DFT results

Q: What does HSE06 ΔSCF on r²SCAN+rVV10 geometries give for an O atom (bonded to H and C; donating an H bond to F) of intact adsorbed HCOOH on amorphous HfO2 with 6.7 F per nm² (coverage 0.84 per nm²) (remark: not checked against measurements; one small patch, and a learned potential made the glass; the surface is metastable, as it has a lower form; at best metastable, as a reacted form is lower; a bond of the surface opens; less sure, as electrons probably drifted into a level that the hole pulls down)?
A: The O 1s BE shift (ref. O bound to H and C in HCOOH gas) is -0.76 eV.

Task: estimate the LAK ΔSCF on r²SCAN geometries result for an O atom (neighbours Ga at 1.91 Å (which has 4 O), Zn at 1.97 Å (4 O), Zn at 2.09 Å (4 O), Zn at 2.21 Å (4 O)) in amorphous Ga-Zn-O with Ga:Zn = 1:2 (defect-free, quenched sample 5) (remark: not checked against measurements; a learned potential made the glass).
Answer: O 1s XPS binding energy shift vs. the mean over O atoms in the defect-free film -0.11 eV

Task: estimate the HSE06 ΔSCF on r²SCAN geometries result for an O atom (neighbours In at 2.07 Å (which has 5 O), In at 2.14 Å (5 O), In at 2.17 Å (6 O), In at 2.64 Å (6 O); 2.57 Å from the defect) at an O vacancy with one H 2.8 Å away (charge -1; as H on metal; the missing O was bonded to 3 In; the metals nearest to the vacant site are In at 1.5 Å, In at 1.9 Å, In at 2.3 Å, In at 2.8 Å and In at 3.4 Å) in amorphous In-Zn oxide (In:Zn = 5:1) (remark: not checked against measurements; a learned potential made the glass; metals trap two of the electrons, and in HSE06 such forms are almost never as stable as charge +1; without the cell's charged background, about 0.2 eV higher per unit of positive charge).
Answer: O 1s XPS binding energy shift vs. the mean over O atoms in the defect-free film -0.31 eV

Task: estimate the LAK ΔSCF on r²SCAN geometries result for an O atom (neighbours Zn at 1.93 Å (which has 4 O), Ga at 1.96 Å (4 O), In at 2.14 Å (5 O), In at 2.58 Å (6 O); 2.04 Å from the defect) at an O vacancy with one H 3.9 Å away (charge -1; as H on metal; the missing O was bonded to 1 In, 2 Ga and 1 Zn; the metals nearest to the vacant site are Ga at 1.8 Å, In at 2.0 Å, In at 2.2 Å, Zn at 2.5 Å and In at 3.2 Å) in amorphous In-Ga-Zn oxide (In:Ga:Zn = 1:2:1) (remark: not checked against measurements; a learned potential made the glass; the structure isn't a minimum in HSE06; metals trap two of the electrons, and in HSE06 such forms are almost never as stable as charge +1; without the cell's charged background, about 0.2 eV higher per unit of positive charge).
Answer: O 1s XPS binding energy shift vs. the mean over O atoms in the defect-free film -1.01 eV

Q: What does HSE06 ΔSCF give for an O atom (bonded to 1 H at 1.00 Å and 2 Ge at 1.81 to 2.06 Å; bonded to the added H; 1.9 Å into the amorphous GeO2 from the interface) at interstitial H (charge -1; 1.0 Å into the amorphous GeO2 from the interface) in a stack of Ge(001) with an overlayer of GeO2 (remark: atoms' shifts narrowly missed their lab check; one small model of the interface; includes a wider rearrangement of the stack; atoms move off their sites; the H stays a proton, with its electrons on the stack's own atoms)?
A: The O 1s binding energy shift relative to the average inside the defect-free amorphous GeO2 is -0.18 eV.

Task: estimate the PBEsol ΔSCF on r²SCAN geometries result for a Sr dopant on a La site (Sr_La) in hexagonal La2O3 (P-3m1) (charge -1, atom: O with 3 La at 2.33 to 2.41 Å and 1 Sr at 2.44 Å, 2.4 Å from the defect) (remark: such values missed their lab check).
Answer: ΔEB(O 1s) relative to the same site in the perfect lattice -0.27 eV and O 1s binding energy minus its site-averaged value in the defect-free lattice -0.14 eV

Q: What does PBEsol ΔSCF on HSE06 geometries give for an O atom (bonded to 2 Zn at 1.97 to 2.05 Å and 2 In at 2.15 to 2.30 Å; 2.7 Å from the defect's centre; 6.9 Å into the amorphous InGaZnO4 from the interface) at an O vacancy with added F (charge +1; 6.0 Å into the amorphous InGaZnO4 from the interface) in a stack of amorphous Al2O3 film on amorphous InGaZnO4 (remark: atoms' shifts narrowly missed their lab check; one small model of the interface; includes a wider rearrangement of the stack)?
A: The O 1s CLS vs. the same atom with the defect absent is 0.42 eV, the O 1s core-level shift in the initial-state approximation, with respect to the same atom in the absence of the defect is 0.42 eV and the screening part of the defect-induced O 1s core-level shift (same atom, with vs. without the defect) is 0.00 eV.

Q: What does HSE06 ΔSCF on r²SCAN geometries give for the Mg-Ti pair (Mg_Hf–Ti_Hf) in ZrHfO4 (Pc) (polar orthorhombic phase, Hf and Zr in alternate (001) planes, charge 0, atom: O with 1 O at 1.50 Å, 1 Mg at 2.03 Å and 2 Zr at 2.34 to 2.36 Å, 2.0 Å from the defect) (remark: such values missed their lab check)?
A: The ΔEB(O 1s) relative to the same site in the perfect lattice is 2.24 eV and the O 1s binding energy minus its site-averaged value in the defect-free lattice is 2.47 eV.

Q: What does r²SCAN ΔSCF on HSE06 geometries give for an O atom (bonded to 4 Hf at 2.08 to 2.20 Å; 2.7 Å from the defect's centre; 5.2 Å into the monoclinic HfO2 from the interface) at an O vacancy (charge -2; 5.9 Å into the monoclinic HfO2 from the interface) in a stack of monoclinic HfO2(001) on amorphous SiO2 (remark: atoms' shifts narrowly missed their lab check; one small model of the interface)?
A: The O 1s CLS vs. the same atom with the defect absent is -0.58 eV.

Q: What does PBEsol ΔSCF on r²SCAN+rVV10 geometries give for an O atom (bonded to H and C, and to Al of the surface) of intact adsorbed HCOOH on adsorbate-free Al(111) (coverage 0.91 per nm²) (remark: not checked against measurements)?
A: The O 1s CLS with the bare substrate's work function added, vs. gaseous HCOOH (O site bonded to H and C) is -3.30 eV.

Q: What does PBEsol ΔSCF on HSE06 geometries give for an O atom (bonded to 2 Si at 1.66 to 1.85 Å and 1 Ga at 1.93 Å; 4.0 Å from the defect's centre; 0.5 Å into the amorphous SiO2 from the interface) at an O vacancy (charge +2; 1.4 Å into the amorphous SiO2 from the interface) in a stack of SiO2/GaN(1-100) stack (remark: atoms' shifts narrowly missed their lab check; one small model of the interface; not converged with the cell's size)?
A: The O 1s CLS vs. the same atom with the defect absent is 2.67 eV and the O 1s core-level shift in the initial-state approximation, with respect to the same atom in the absence of the defect is 2.87 eV.

Q: What does PBEsol ΔSCF on r²SCAN+rVV10 geometries give for an O atom (in C2H6AlO; bonded to H and Al) of the adsorbed product of the step O-AlEt2* + H2O → O-AlEt(OH)* + C2H6 (earlier: AlEt3 monomer binds at O-H and loses Et as C2H6) on OH-terminated amorphous Ta2O5 (4.7 OH nm⁻²) (coverage 0.79 per nm²) (remark: not checked against measurements; one small patch, and a learned potential made the glass; the surface is metastable, as it has a lower form; the product may have lower forms)?
A: The oxygen 1s core-electron binding energy shift (ΔCEBE) from O bonded to 2 H in gaseous H2O is -4.76 eV.